Computed values

hexagonal boron nitride, Sn_B center by DD-RSH-CAM (remark: this method missed its lab check on levels) -> zero-phonon transition energy for electron capture by the q = +1 defect 3.53 eV, Franck-Condon shift dFC for capture of an electron by a center of charge +1 1.85 eV, average phonon energy for electron capture in charge state +1 65 meV, lower-bound estimate of the Huang–Rhys parameter S for electron trapping in charge state +1 28.6, classical energy barrier to non-radiative electron capture by the defect in charge state +1 0.38 eV, Eem (radiative e⁻ capture, initial charge +1) 1.68 eV